Calculated properties

complexation equilibrium [Y(HO2)2(H2O)5]⁺ + HO2⁻ ⇄ [Y(HO2)3(H2O)3] + 2 H2O in water, ligand, in any protonation state: peroxide; ωB97M-V/C-PCM//B3LYP-D4 with no outer waters (remark: the same calculation in ωB97M-V/SMD missed its lab check); log stability constant (log₁₀ K) at 25 °C: 17.8
complex formation step NH2OH + [In(NH2OH)(H2O)5]³⁺ ⇌ [In(NH2OH)2(H2O)4]³⁺ + H2O in aqueous medium, ligand, in any protonation state: hydroxylamine; ωB97M-V/SMD//B3LYP-D4 with 12 explicit outer waters plus a DLPNO-CCSD(T) correction found without them (remark: the same calculation in ωB97M-V/SMD missed its lab check; the method's mean absolute error on like measurements is 2.3 log units); log stability constant (log₁₀ K) at 25 °C: 1.3
aqueous ligand exchange [Ru(H2O)6]³⁺ + C4H5NO4²⁻ → [Ru(C4H5NO4)(H2O)3]⁺ + 3 H2O, ligand, in any protonation state: iminodiacetate; PBE0-D3(BJ)/SMD//B3LYP-D4 with 12 explicit outer waters (remark: the same calculation in ωB97M-V/SMD missed its lab check; the method's mean absolute error on like measurements is 2.2 log units; a structure keeps a stray imaginary mode); log stability constant (log₁₀ K) at 25 °C: 25.7
formation of [Al(C3H5O3)(H2O)4]²⁺ and 2 H2O from [Al(H2O)6]³⁺ and C3H5O3⁻ in aqueous solution, ligand, in any protonation state: L-lactate; ωB97M-V/C-PCM//B3LYP-D4 with no outer waters (remark: the same calculation in ωB97M-V/SMD missed its lab check); log stability constant (log₁₀ K) at 25 °C: 17.6